First-principles data

* InGaZnO4 (amorphous, quench rate = 270 K/ps), Ga atom (bonded to 4 O at 1.84 to 1.91 Å), non-defective cell, melt-quench realization 6: HSE06 on r2SCAN geometries (remark: such values missed their lab check; a learned potential made the glass) C_Q(⁷¹Ga) 14.2 MHz
* amorphous ternary oxide containing indium and gallium in a mole ratio of 1 to 1, Ga atom (bonded to 4 O; 3.84 Å from the defect) at interstitial H (charge -1; as H on metal; nearest metals In at 1.9 Å, In at 2.3 Å, In at 2.7 Å, In at 3.2 Å and Ga at 3.4 Å): r²SCAN (remark: such values missed their lab check; a learned potential made the glass; usually not the lowest form at this charge) C_Q(⁷¹Ga) 15.6 MHz, electric-field-gradient (EFG) asymmetry η 0.07
* amorphous mixed oxide of indium, gallium and zinc in the atomic proportions 1:2:1, Ga atom (bonded to 4 O; 2.65 Å from the defect) at interstitial H (charge -1; as H on metal; nearest metals Ga at 1.5 Å, Ga at 2.7 Å, In at 2.8 Å, Ga at 3.0 Å and Ga at 3.0 Å): LAK on r2SCAN geometries (remark: such values missed their lab check; a learned potential made the glass; usually not the lowest form at this charge; includes a lasting rearrangement of the glass; the sign means little, as η is near 1) C_Q(⁷¹Ga) -14.1 MHz
* amorphous ternary oxide containing gallium and zinc in a mole ratio of 5 to 1, Ga atom (bonded to 5 O; 3.11 Å from the defect) at interstitial H (charge -1; as a hydroxyl; nearest metals Ga at 2.3 Å, Zn at 2.8 Å, Ga at 3.0 Å, Ga at 3.1 Å and Ga at 3.1 Å): r²SCAN (remark: such values missed their lab check; a learned potential made the glass; metals trap two of the electrons, and in HSE06 such forms are almost never as stable as charge +1; the sign means little, as η is near 1) C_Q(⁷¹Ga) 13.7 MHz, electric-field-gradient (EFG) asymmetry η 0.94
* amorphous mixed oxide of indium, gallium and zinc in the atomic proportions 1:3:6, Ga atom (bonded to 4 O; 2.40 Å from the defect) at interstitial H (charge +1; as a hydroxyl; nearest metals Ga at 2.4 Å, Zn at 2.4 Å, Zn at 2.6 Å, Ga at 3.2 Å and Zn at 3.4 Å): LAK on r2SCAN geometries (remark: such values missed their lab check; a learned potential made the glass; the sign means little, as η is near 1) C_Q(⁷¹Ga) 29.6 MHz
* amorphous ternary oxide containing indium and gallium in a mole ratio of 1 to 5, Ga atom (bonded to 4 O; 3.18 Å from the defect) at an O vacancy (charge 0; the missing O was bonded to 3 Ga; nearest metals Ga at 1.5 Å, Ga at 1.8 Å, Ga at 2.1 Å, Ga at 3.2 Å and Ga at 3.5 Å): r²SCAN (remark: such values missed their lab check; a learned potential made the glass) C_Q(⁷¹Ga) -20.2 MHz, electric-field-gradient (EFG) asymmetry η 0.18
* amorphous mixed oxide of indium, gallium and zinc in the atomic proportions 4:2:3, Ga atom (bonded to 4 O; 3.15 Å from the defect) at an O vacancy holding two H (charge +2; as one H on metal and a hydroxyl; the missing O was bonded to 3 In; nearest metals In at 2.1 Å, In at 2.5 Å, Zn at 2.8 Å, In at 2.9 Å and Zn at 3.4 Å): LAK on r2SCAN geometries (remark: such values missed their lab check; a learned potential made the glass) C_Q(⁷¹Ga) -13.9 MHz
* Ga2O3 in the amorphous phase, Ga atom (bonded to 5 O; to 4 O without the defect; 3.35 Å from the defect) at an O vacancy (charge 0; the missing O was bonded to 3 Ga; nearest metals Ga at 1.2 Å, Ga at 1.9 Å, Ga at 2.5 Å, Ga at 3.3 Å and Ga at 3.4 Å): r²SCAN (remark: such values missed their lab check; a learned potential made the glass; includes a lasting rearrangement of the glass) C_Q(⁷¹Ga) 8.4 MHz, electric-field-gradient (EFG) asymmetry η 0.39
* amorphous In-Ga-Zn oxide (In:Ga:Zn = 3:2:1), Ga atom (bonded to 4 O at 1.82 to 1.90 Å), defect-free, quenched sample 1: r²SCAN (remark: such values missed their lab check; a learned potential made the glass) C_Q(⁷¹Ga) -15.9 MHz, electric-field-gradient (EFG) asymmetry η 0.61
* amorphous In-Ga-Zn oxide (In:Ga:Zn = 2:1:1), Ga atom (bonded to 5 O; to 4 O without the defect; 3.65 Å from the defect) at an O vacancy holding one H (charge +1; as H on metal; the missing O was bonded to 1 In, 1 Ga and 2 Zn; nearest metals In at 1.9 Å, Zn at 2.0 Å, Zn at 2.1 Å, Ga at 2.2 Å and Ga at 3.6 Å): HSE06 on r2SCAN geometries (remark: such values missed their lab check; a learned potential made the glass) C_Q(⁷¹Ga) -9.5 MHz
* amorphous ternary oxide containing indium and gallium in a mole ratio of 2 to 1, Ga atom (bonded to 4 O; 3.80 Å from the defect) at interstitial H (charge +1; as a hydroxyl; nearest metals Ga at 2.4 Å, In at 2.7 Å, Ga at 2.8 Å, Ga at 3.0 Å and In at 3.2 Å): HSE06 on r2SCAN geometries (remark: such values missed their lab check; a learned potential made the glass) C_Q(⁷¹Ga) -24.6 MHz
* amorphous In-Ga-Zn oxide (In:Ga:Zn = 1:4:1), Ga atom (bonded to 6 O; 3.44 Å from the defect) at interstitial H (charge +1; as a hydroxyl; nearest metals In at 2.4 Å, Ga at 2.5 Å, Ga at 2.6 Å, Ga at 2.8 Å and Ga at 3.0 Å): LAK on r2SCAN geometries (remark: such values missed their lab check; a learned potential made the glass; the sign means little, as η is near 1) C_Q(⁷¹Ga) 12.1 MHz
* amorphous ternary oxide containing gallium and zinc in a mole ratio of 2 to 1, Ga atom (bonded to 4 O and 1 H; to 4 O without the defect; 1.94 Å from the defect) at an O vacancy holding two H (charge 0; as two H on metals; the missing O was bonded to 3 Ga; nearest metals Ga at 1.9 Å, Ga at 2.0 Å, Ga at 2.4 Å, Ga at 3.3 Å and Ga at 3.4 Å): HSE06 on r2SCAN geometries (remark: such values missed their lab check; a learned potential made the glass) C_Q(⁷¹Ga) 26.7 MHz
* amorphous In-Ga-Zn oxide (In:Ga:Zn = 3:1:1), Ga atom (bonded to 4 O; 2.89 Å from the defect) at interstitial H (charge -1; as a hydroxyl; nearest metals Zn at 2.3 Å, Zn at 2.4 Å, Ga at 2.5 Å, Ga at 2.6 Å and In at 2.6 Å): HSE06 on r2SCAN geometries (remark: such values missed their lab check; a learned potential made the glass; it may ionize in a larger cell; metals trap two of the electrons, and in HSE06 such forms are almost never as stable as charge +1) C_Q(⁷¹Ga) 20.7 MHz
* amorphous In-Ga-Zn oxide (In:Ga:Zn = 1:3:2), Ga atom (bonded to 4 O; 3.01 Å from the defect) at interstitial H (charge -1; as a hydroxyl; nearest metals Zn at 2.2 Å, Ga at 2.5 Å, Ga at 2.7 Å, In at 2.8 Å and Ga at 3.0 Å): LAK on r2SCAN geometries (remark: such values missed their lab check; a learned potential made the glass; it may ionize in a larger cell; metals trap two of the electrons, and in HSE06 such forms are almost never as stable as charge +1; includes a lasting rearrangement of the glass) C_Q(⁷¹Ga) -17.5 MHz
* amorphous mixed oxide of indium, gallium and zinc in the atomic proportions 2:3:1, Ga atom (bonded to 4 O at 1.83 to 1.93 Å), non-defective cell, melt-quench realization 1: HSE06 on r2SCAN geometries (remark: such values missed their lab check; a learned potential made the glass) C_Q(⁷¹Ga) 19.9 MHz
* amorphous mixed oxide of indium, gallium and zinc in the atomic proportions 2:2:1, Ga atom (bonded to 4 O; 3.80 Å from the defect) at interstitial H (charge +1; as a hydroxyl; nearest metals Zn at 2.4 Å, Zn at 2.6 Å, In at 2.7 Å, In at 2.7 Å and In at 2.8 Å): HSE06 on r2SCAN geometries (remark: such values missed their lab check; a learned potential made the glass; the sign means little, as η is near 1) C_Q(⁷¹Ga) -10.4 MHz
* amorphous In-Ga oxide (In:Ga = 1:2), Ga atom (bonded to 4 O; 3.42 Å from the defect) at an O vacancy holding one H (charge -1; as H on metal; the missing O was bonded to 2 In and 1 Ga; nearest metals Ga at 1.5 Å, In at 2.0 Å, In at 2.4 Å, Ga at 3.0 Å and Ga at 3.4 Å): LAK on r2SCAN geometries (remark: such values missed their lab check; a learned potential made the glass; metals trap two of the electrons, and in HSE06 such forms are almost never as stable as charge +1) C_Q(⁷¹Ga) -19.1 MHz
* amorphous mixed oxide of indium, gallium and zinc in the atomic proportions 1:1:2, Ga atom (bonded to 4 O; 3.95 Å from the defect) at an O vacancy holding one H (charge +1; as H on metal; the missing O was bonded to 2 Ga and 1 Zn; nearest metals Ga at 1.8 Å, Ga at 2.1 Å, Ga at 3.2 Å, Zn at 3.4 Å and Zn at 3.4 Å): LAK on r2SCAN geometries (remark: such values missed their lab check; a learned potential made the glass; includes a lasting rearrangement of the glass) C_Q(⁷¹Ga) -24.8 MHz
* amorphous ternary oxide containing gallium and zinc in a mole ratio of 1 to 2, Ga atom (bonded to 4 O; to 5 O without the defect; 2.36 Å from the defect) at an O vacancy (charge +2; the missing O was bonded to 2 Ga and 2 Zn; nearest metals Zn at 1.6 Å, Zn at 2.1 Å, Ga at 2.4 Å, Ga at 2.9 Å and Zn at 3.1 Å): r²SCAN (remark: such values missed their lab check; a learned potential made the glass; includes a lasting rearrangement of the glass) C_Q(⁷¹Ga) 12.6 MHz, electric-field-gradient (EFG) asymmetry η 0.78